| formula | symmetry | case | functional | remark | result |
|---|---|---|---|---|---|
| P diffusion along the Σ9 (114)[1-10] symmetric tilt grain boundary in bcc Mo | - | - | DFT (r2SCAN) | this method missed its lab check | activation energy including any defect formation (along [1-10]) 1.57 eV; activation energy including any defect formation (along [22-1]) 3.42 eV; activation energy in the easiest direction minus the bulk's -2.47 eV; activation energy in the easiest direction minus the bulk's, plus the segregation energy -4.59 eV |
| polar orthorhombic HfO2 | Pca2_1 | W replacing Hf (W_{Hf}), spin-polarized, total moment 3 μB at charge state -1 and 2 μB at charge state -2 | hybrid DFT (HSE06) | one charge is never the lowest (negative U); such energies were too low in their lab check | vertical photoionization energy (electron release from charge -2) 2.34 eV; vertical emission energy if radiative (hole capture at charge -2) 3.75 eV |
| the reaction CH2CCH(CH2)O* + O* → CH2CH(O)CCH* + OH* on Rh(100) | - | - | rev-vdW-DF2 | this method missed its lab check; a lower path, on which other bonds change too, may exist | activation barrier from the separately adsorbed reactants 1.09 eV |
| amorphous indium gallium zinc oxide with an atomic ratio of In:Ga:Zn = 4:1:1 | - | In atom (bonded to 6 O; 3.51 Å from the defect) at an O vacancy holding one H (charge -1; as H on metal; the missing O was bonded to 3 In; nearest metals In at 2.0 Å, In at 2.1 Å, In at 2.3 Å, In at 3.1 Å and In at 3.3 Å) | DFT (r2SCAN) | not checked against measurements; a learned potential made the glass; metals trap two of the electrons, and in HSE06 such forms are almost never as stable as charge +1; includes a lasting rearrangement of the glass; without the cell's charged background, about 0.2 eV higher per unit of positive charge; with the core hole its sign may differ | initial-state In 1s binding-energy shift (relative to its element's mean in the defect-free film) 0.32 eV; initial-state In 1s binding-energy shift (relative to the same atom without the defect) 0.00 eV |